DFT results

HSE06 on r2SCAN+rVV10 geometries run on w-GaN:Y with Y at 33.3% of cation sites, (0001) film at +2% biaxial strain, one quasi-random Ga32Y16N48 cell, uniform polarization reversal through the layered hexagonal structure finished: calculated band gap (at the transition state) = 2.42 eV
transition-state theory on rev-vdW-DF2//r2SCAN+rVV10 run on (3 NH₂ + 1 NH₃) per 4 top Al atoms on AlN(0001), reaction N-H* + SiMe2(NMe2)2 → N-SiMe2(NMe2)* + HNMe2 (SiMe2(NMe2)2 = bis(dimethylamino)dimethylsilane), 1.00 nm² cell, gas at 10 Pa (remark: this method missed its lab check on sticking probabilities; includes a surface proton's move; the polar slab has an unscreened field) finished: log k_b (base 10, backward reaction, s⁻¹) at 250 °C = -5.1
PBEsol at r2SCAN's lattice run on alpha-quartz silica in P3₂21, carbon–magnesium defect pair (CSi–MgSi), charge -2, C1 symmetry finished: defect bond length d_C-O (shortest) = 1.279 Å
rev-vdW-DF2 run on SiFCH₃ surface species on a NbSi₂(10-12) slab with silicon termination finished: d_min(Si_ads-Si_surf) = 2.53 Å, shortest Si–Nb bond length between adsorbate and surface = 2.55 Å, C–H bond distance in the adsorbate = 1.10 Å, C–Si bond distance in the adsorbate = 1.87 Å, Si–F bond distance in the adsorbate = 1.63 Å
r2SCAN on HSE06 geometries run on beta-silicon nitride in P6₃/m, boron–phosphorus defect pair (BSi–PSi), charge +1, spin 1/2, about C1 symmetry, nucleus: N with 3 Si at 1.74 Å, 2.83 Å from the atom with the most spin finished: quadrupolar coupling constant C_Q for nitrogen-14 = -1.40 MHz, Voronoi spin population of the atom = 0.095 electrons
DFT-HSE06 run on V_O with 2 added H near the a-Al₂O₃/a-In₃GaZn₂O₈ interface, 0.4 Å into the amorphous In3GaZn2O8 from interface 1 (remark: one site in one model) finished: net magnetic moment (spin only) in charge state 0 = 0.00 Bohr magnetons
transition-state theory on r2SCAN+rVV10 run on clean Cu(111), MoO2Cl2 adsorbed on a full inhibitor layer of acetic acid (bound by AcOH → C2H3O2* + ½ H2; 6.7 per nm²), less one molecule per cell,, 1.48 nm² cell (remark: not checked against measurements; it binds more strongly between the inhibitors; rates may be too high at low temperature; with estimated vibrations) finished: Arrhenius desorption activation energy of the intact molecule at 400 °C = 0.51 eV, log10 of the pre-exponential factor for molecular desorption in s⁻¹ at 400 °C = 16.4, log10 of the molecular desorption rate constant in s⁻¹ at 250 °C = 11.5, log10 of the molecular desorption rate constant in s⁻¹ at 400 °C = 12.6
B2GP-PLYP-D3(BJ)//ωB97X-D3(BJ) run on the gas-phase dissociative ionization e⁻ + IrF3(NH2) → IrF2(NH2) + F⁺ + 2 e⁻ (remark: not checked against measurements) finished: E_th (thermochemical, 0 K) = 20.80 eV